Task: estimate the HSE06+D3(BJ) result for an O vacancy near the interface of amorphous Al2O3 on monolayer MoS2 (5.3 Å into the amorphous Al2O3 from interface 2, at a site bonded to 3 Al) (remark: one site in one model; this method missed its lab check).
Answer: a_iso (27Al, atom with the most spin, q = +1) 184.6 MHz